Formula, Space group, System, Method, Remark, Result
(001)-oriented La2SO6 surface, #15, t_film = 16.1 Å, PET-OMAD-S (machine-learned potential), -, surface formation energy 0.5 J m-2
FeTi2S4, C2/m, "(001) surface, 15.2 Å film", GGA-PBE, doubtful, E_vac − EF 5.0 eV
BiNbTe4, #31, -, GGA-PBEsol, -, lattice parameter a 3.782 Å; lattice parameter b 7.529 Å; unit cell dimension c 12.75 Å; mass per unit volume 7.431 g cm⁻³; mean NN distance 2.810 Å; min. internuclear distance 2.692 Å
(110)-oriented Li2RhGa surface, #216, t_film = 6.3 Å, GGA-PBEsol, -, mean NN distance 2.501 Å; height difference between the highest and lowest nuclei in the film 5.252 Å; min. internuclear distance 2.416 Å
MgCdZn4O6, #156, "neutral Zn monovacancy (site 1 of 4), vs. pure elements, 36 atoms/cell", PBEsol+D3, doubtful: it includes the strain energy of another functional's geometry, energy of formation 6.0 eV
BiSb3Te6, -, atomically thin sheet, CHGNet 0.3.0 (machine-learned potential), -, mixing energy relative to isostructural Sb2Te3 and Bi2Te3 sheets -10.42 meV atom⁻¹
TiCrTa2O8, Imm2, -, r2SCAN meta-GGA, -, net spin moment 0.3 μB per atom
SnSi2Ge3, Imm2, -, GGA-PBE, -, formation energy 0.1 eV per atom
(100)-oriented KAg2AsO4 surface, #121, t_film = 11.8 Å, r2SCAN+D4, -, EA 4.5 eV
ordered Ge0.375Si0.625, #160, -, GGA-PBEsol, -, calculated width of the largest electronic gap close to EF 0.342 eV; calculated E_LUMO − E_HOMO 0.342 eV
Mo2WO9, Cmmm, -, GGA-PBE, -, θD^el 630.0 K
ScLuO3, -, "(001)-cut slab, roughly 12 angstroms thick, using the ordered phase's crystallographic axes", rVV10, -, valence band maximum below the vacuum level 6.3 eV
LaY3P4, #139, "neutral La-on-Y antisite defect (site 1 of 2), 32-atom supercell", GGA-PBE, -, mean radial shift ⟨Δr⟩ of the defect's first neighbours (negative if inward) 0.062 Å; greatest distance moved by any host atom 0.075 Å
KLaO2, #166, "La-site Zr, 14.3% Zr doping", GGA-PBEsol, -, lattice parameter a 3.621 Å; unit cell dimension c 18.48 Å; average distance from the dopant site to its 6 nearest neighbors 2.162 Å; ΔV_atom/V_atom -3.816 %
ScCd3, P63/mmc, "neutral Cd-on-Sc antisite, 24-atom cell", r2SCAN meta-GGA, -, density of states N(E) averaged over approximately EF ± 0.4 eV 0.507 states/eV per atom
Cs3Rb5Pb2Cl12, #155, -, GGA-PBE, -, mass per unit volume 3.357 g cm⁻³; mean NN distance 3.111 Å; lattice parameter a 13.29 Å; unit cell dimension c 16.17 Å; average distance from Cs to its 6 nearest neighbors 3.582 Å; average distance from Rb to its 6 nearest neighbors 3.441 Å